DFT results

r2SCAN+U predicts that the potassium strontium uranium chloride K2SrUCl8 (space group P2/m, no. 10) has a distance to the next valence band of its spin of 0.05 eV and a distance to the valence top of the other spin of 0.45 eV.
r2SCAN meta-GGA predicts that Hf6CuIn2 (space group P-62m) has an absorption of a small sphere in water (400 to 700 nm) of 18 μm²/μm³ and an absorption of a small sphere in water (700 to 1350 nm) of 5.8 μm²/μm³.
r2SCAN meta-GGA gives CaMgAu (space group Pnma) (remark: metallic, and in good metals electrons carry most of the heat) a bulk over shear modulus of 2.40, a longitudinal sound speed of 3.70 km/s, a transverse sound speed of 1.91 km/s, a mean sound speed of 2.14 km/s, a Debye temperature of 223 K and a minimum lattice thermal conductivity of 0.51 W/(m K).
HSE06 hybrid DFT predicts that the barium calcium antimonide Ba2CaSb2 (space group P2_1/c, no. 14) has a calculated least direct gap of 1.93 eV, a calculated band gap with spin-orbit coupling of 1.83 eV and a calculated least direct gap with spin-orbit coupling of 1.87 eV.
r2SCAN meta-GGA gives intermetallic Y3Mg3Rh2Pt (space group P-62m, no. 189) a volume of 20.8 Å³/atom.
r2SCAN meta-GGA gives La2Ni2Al (space group C2/c) a width of hyperbolic range of 0.00 eV and a mean interband ε2 from 800 to 2500 nm of 47.
r2SCAN meta-GGA gives intermetallic Sc4NiRh2Ag (space group R-3m, no. 166) a unscreened plasma energy of free electrons of 4.93 eV, a lowest plasmon of 12.40 eV, a plasmonic quality −ε1/ε2 at 633 nm of 0.44, a sunlight absorbed by an opaque piece of 40 %, a daylight through a 10 nm film of 51 % and a width of hyperbolic range of 0.00 eV.
r2SCAN meta-GGA predicts that PbAl2O4 (lead aluminate) (space group Ama2, no. 40) has an elastic constant (C11) of 143 GPa, an elastic constant (C12) of 48.6 GPa, an elastic constant (C13) of 38.7 GPa, an elastic constant (C22) of 130 GPa, an elastic constant (C23) of 39.8 GPa and an elastic constant (C33) of 143 GPa.